One H atom captured by the Al monovacancy in Ni3Al (Pm-3m, no. 221) (H next to 5 Ni, one Ni atom moved from its own site to a site of Al, including the vacancy's formation, H taken from H2 gas, removed Al referred to the pure element) was studied in PBEsol on rescaled r²SCAN geometries (remark: not checked against measurements; run without spin, though r2SCAN would give the crystal moments; run without spin, though it lies lower with spin), where its solution energy E_sol excluding zero-point energy equals 2.99 eV and its ZPE-corrected solution energy (ZPE from r2SCAN) equals 3.02 eV.
Within r²SCAN+rVV10 on rescaled r²SCAN geometries, a N interstitial defect in OsAl (Pm-3m, no. 221) (most stable site, N next to 2 Al and 4 Os, N taken from NH3 with release of H2) (remark: not checked against measurements) is found to have a solution energy E_sol excluding zero-point energy of 1.89 eV and a ZPE-corrected solution energy (ZPE from r2SCAN) of 1.48 eV.